Calculated properties

r2SCAN on r2SCAN+rVV10 geometries gives a free-standing (0001) film of 7 cation layers cut from wurtzite (P63mc) ZnO (2×2 cell, with 2 × (OH⁻ added on the positive face and H⁺ added on the negative face) per 36 Å² cell) (remark: not checked against measurements) a surface energy (mean of both faces, relative to the crystal and free H2O at 0 K) of 0.5 J/m², an energy relative to the bulk wurtzite (P63mc) phase and free H2O at 0 K of 78.9 meV per cation and an energy change from the bare film (per pair of charges put on the faces, taking up H2O, negative if favorable) of -3.250 eV.